{"formula": "K2LiAgThO4", "sg": "Cm", "xc": "DFT-LDA", "electron effective mass [m_e]": 0.77}
{"formula": "Ca6 F1 N1 Pb1 Sn1", "sg": "F-43m", "xc": "HSE06 hybrid DFT", "volume [Å³/atom]": 23.8}
{"formula": "Ga3 Ge1 In2", "sg": "Pm", "xc": "MACE-MPA-0 (machine-learned potential)", "remark": "doubtful: the cell and its end members may not have kept one structure", "energy of mixing from InGa2 and InGe2 in the I4/mmm structure [meV/atom]": 1.309}
{"formula": "L12 TiPd₃", "case": "-1.5% equibiaxial strain in (111)", "xc": "HSE06 hybrid DFT", "remark": "without LO-TO splitting", "highest zone-center phonon [cm-1]": 242}
{"formula": "Ba1 O6 V2", "sg": "C222", "xc": "HISS", "theoretical band gap [eV]": 5.33}
{"formula": "Co2 Cu2 Ni1 Pt1", "sg": "P4/mmm", "xc": "SOGGA11", "magnetic moment [μB/atom]": 0.67}
{"formula": "Ge1 Mg1 N2", "sg": "P3m1", "xc": "DFT-LDA", "remark": "doubtful", "hole mass (harmonic mean over directions) [m_e]": 0.522}
{"formula": "Ru1 Ti5", "sg": "Cmmm", "xc": "HSE06 hybrid DFT", "lowest optical phonon at the zone centre (negative if imaginary) [cm⁻¹]": 119.4}
{"formula": "Ag1 Mo1 Pt2", "sg": "P4/mmm", "xc": "r2SCAN meta-GGA", "formation energy [eV/atom]": -0.24}
{"formula": "B8 Cr1 V3", "sg": "P6/mmm", "xc": "r2SCAN meta-GGA", "density [g/cm³]": 5.190, "mean distance to the nearest neighbour [Å]": 1.908, "lattice constant a [Å]": 5.953, "lattice constant c [Å]": 3.037, "mean distance from V to its 12 nearest neighbours [Å]": 2.294, "mean distance from Cr to its 12 nearest neighbours [Å]": 2.290}
{"formula": "HfPbO4", "sg": "Pmmm", "xc": "r2SCAN meta-GGA", "density [g/cm³]": 9.374, "mean distance to the nearest neighbour [Å]": 2.106, "lattice constant a [Å]": 3.292, "lattice constant b [Å]": 6.948, "lattice constant c [Å]": 6.965, "mean distance from the Pb site to its 6 nearest neighbours [Å]": 2.149}
{"formula": "Ca2AlNbO6", "sg": "I4/m", "xc": "r2SCAN meta-GGA", "electron effective mass [m_e]": 1.39}
{"formula": "Ga1 La1 N1 Si1", "sg": "P4/nmm", "xc": "HSE06 hybrid DFT", "volume [Å³/atom]": 17.8}
{"formula": "Nb3 Pt2 Ti3", "sg": "Pmm2", "xc": "DFT (PBEsol)", "lowest optical phonon at the zone centre (negative if imaginary) [cm⁻¹]": 105.4, "electron-phonon coupling constant λ": 0.291, "electrons' mean free path at 300 K [nm]": 5.851}
{"formula": "white tin (Sn)", "case": "+1.2% equibiaxial strain in (100)", "xc": "r2SCAN+D3(BJ)-ATM", "density of states within about 0.2 eV of the Fermi level [states/eV per atom]": 0.433, "mean Fermi velocity [10⁵ m/s]": 13.29, "Drude plasma energy (mean over directions) [eV]": 9.020, "resistivity times mean free path, ρλ (mean over directions) [10⁻¹⁶ Ω m²]": 8.748, "energy relative to the unstrained cell [meV/atom]": 1.287, "mean in-plane stress, positive in tension [GPa]": 0.751}
{"formula": "Au1 Hf1 Sc1 Zn1", "sg": "P4mm", "xc": "PET-OMAD-S (machine-learned potential)", "shear modulus (Hill average) [GPa]": 38.53, "Young's modulus (Hill average) [GPa]": 103.4, "elastic constant C11 [GPa]": 129.9, "elastic constant C12 [GPa]": 96.15, "elastic constant C13 [GPa]": 97.99, "elastic constant C33 [GPa]": 134.8}
{"formula": "Ge1 Hf3 O8", "sg": "Pmmm", "xc": "HSE06+BSE", "refractive index at 589 nm with excitons": 2.122}
{"formula": "O2 Sr1", "sg": "Immm", "case": "under 2.5 GPa pressure", "xc": "HSE06 hybrid DFT", "theoretical band gap [eV]": 4.30}
{"formula": "Ge1 La4 O4 Pb3", "sg": "I4mm", "xc": "GAM", "theoretical band gap [eV]": 0.00}
{"formula": "Pb2SnSTe2", "sg": "P-3m1", "xc": "r2SCAN0", "theoretical smallest direct gap [eV]": 1.334}
{"formula": "Se3 W1", "sg": "Imma", "xc": "r2SCAN meta-GGA", "volume [Å³/atom]": 23.2}
{"formula": "Ba2 N1 Pt1 Zn1", "sg": "P4/mmm", "xc": "BEEF-vdW", "density of states within about 0.2 eV of the Fermi level [states/eV per atom]": 0.772}
{"formula": "Mo3 Pd1 Se8", "sg": "R-3", "xc": "SevenNet-l3i5 (machine-learned potential)", "bulk modulus [GPa]": 117}
{"formula": "F6 Li2 Si1", "sg": "P-31m", "xc": "DD-RSH-CAM", "theoretical band gap [eV]": 16.21}
{"formula": "Zn2Ga", "sg": "P-3m1", "xc": "r2SCAN meta-GGA", "volume [Å³/atom]": 15.4}
{"formula": "CuAgCl2", "sg": "P-4m2", "xc": "DFT-LDA", "volume [Å³/atom]": 20.8}
{"formula": "Mg1 Zn6 Zr1", "sg": "P4/mmm", "xc": "PET-OMat-S (machine-learned potential)", "remark": "without LO-TO splitting", "highest zone-center phonon [cm-1]": 245}
{"formula": "Al2 O11 Ti4", "sg": "P-1", "xc": "DFT (PBEsol)", "remark": "doubtful: it includes the strain energy of another functional's geometry", "formation energy [eV/atom]": -2.95}
{"formula": "ordered AlP₀.₅As₀.₅", "sg": "P3m1", "xc": "PET-OMat-S (machine-learned potential)", "lowest optical phonon at the zone centre (negative if imaginary) [cm⁻¹]": 48.82}
{"formula": "Hf1 Pt2 S8 Zr1", "sg": "C2/m", "xc": "r2SCAN+D3(BJ)", "mean distance from Hf to its 6 nearest neighbours [Å]": 2.529, "mean distance from Zr to its 6 nearest neighbours [Å]": 2.548}
{"formula": "Ge1 Pd1 Y2", "sg": "Amm2", "xc": "HSE06 hybrid DFT", "formation energy [eV/atom]": -1.06}
{"formula": "Mg2Hg5S7", "sg": "R3m", "case": "+1.5% shear strain between [0001] and [1-100]", "xc": "HSE06 hybrid DFT", "mean distance to the nearest neighbour [Å]": 2.515, "shortest distance from Mg to its first shell of neighbours [Å]": 2.454, "longest distance from Mg to its first shell of neighbours [Å]": 2.491}